DFT results

PET-OMAD-S (machine-learned potential) run on W2Ta3 (space group No. 166) finished: V/N = 16.8 Å³ per atom